Simulation summary

Calculations on an O atom (bonded to 1 In and 2 Ga; 2.80 Å from the defect) at an O vacancy holding one H (charge +1; as H on metal; the missing O was bonded to 1 In, 1 Ga and 1 Zn; nearest metals Zn at 1.8 Å, Ga at 2.2 Å, In at 2.2 Å, Ga at 3.2 Å and Zn at 3.7 Å) in low-density non-crystalline InGaZnO₄ (mass density 4.75 g/cm³) with HSE06 on r2SCAN geometries (remark: such values missed their lab check; a learned potential made the glass) yield a ¹⁷O C_Q of 5.33 MHz.